Calculated properties

formula; symmetry; method; magnetic moment [μ_B/atom]
HfAsSe; P4/nmm, tetragonal; r2SCAN+rVV10; 0.00